First-principles data

Compound & Case & Theory & Remark & Excess specific resistance relative to the clean boundary [fΩ m²] & Area-normalized resistance [fΩ m²] & Mean electron reflectivity [%] & Landauer–Büttiker conductance per unit area [×10¹⁵ S/m²] \\
\hline
B substituting for Si at the Σ9 (221)[1-10] symmetric tilt grain boundary of fluorite CoSi2 & 2.36 solute atoms per nm² & LAK + Landauer transport & the same calculation in r2SCAN missed its lab check on pure metals' clean boundaries; may not be converged & -0.020 & 2.03 & 62.1 & 0.3059 \\
Ru solute at the fcc Ir Σ3 (112)[1-10] STGB & substituting for Ir, 5.52 solute atoms per nm² & PBEsol+SOC + Landauer transport & the same calculation in r2SCAN missed its lab check on pure metals' clean boundaries; the solute hardly binds there; the solute's site lies off the boundary plane; may not be converged & 0.053 & 0.655 & 55.5 & 0.8474 \\